Task: estimate the r2SCAN ΔSCF result for a Ga atom (neighbours O at 1.85, 1.88, 2.02 and 2.09 Å; H at 1.68 Å; nearest metal Zn at 3.13 Å; 1.68 Å from the defect) at an O vacancy holding one H (charge -1; as H on metal; the missing O was bonded to 1 In, 1 Ga and 1 Zn; nearest metals Zn at 1.5 Å, Ga at 1.9 Å, In at 2.2 Å, Zn at 2.7 Å and In at 3.1 Å) in low-density amorphous InGaZnO$_{4}$ (5.24 g/cm³) (remark: not checked against measurements; a learned potential made the glass; metals trap two of the electrons, and in HSE06 such forms are almost never as stable as charge +1; without the cell's charged background, about 0.2 eV higher per unit of positive charge).
Answer: core-level Ga 2p binding-energy shift (relative to its element's mean in the defect-free film) -0.11 eV